Simulation summary

SrZrO₃ (space group No. 161) by GGA-PBEsol => lowest zone-center optical phonon frequency (negative if imaginary) -46.82 cm-1
Mg2TaN3 (space group C2/c) by PET-MAD-S 1.6+D3(BJ) (machine-learned potential) => lowest zone-center optical phonon frequency (negative if imaginary) 124.9 cm-1, mean κ_lat (T = 300 K) 25.08 W/m·K, κl,avg (300 K, no isotope scattering) 25.32 W/m·K
Bi₂ScAlO₆ (space group No. 146), +0.75% biaxial strain parallel to (0001) by r²SCAN => lowest zone-center optical phonon frequency (negative if imaginary) 72.44 cm-1, ⟨ε∞⟩ 5.456, polarization-averaged long-wavelength refractive index 2.336, refractive index difference ne − no -0.067
TiIr₆Rh (space group No. 225) by PET-OMat-S (machine-learned potential) => lowest zone-center optical phonon frequency (negative if imaginary) 91.68 cm-1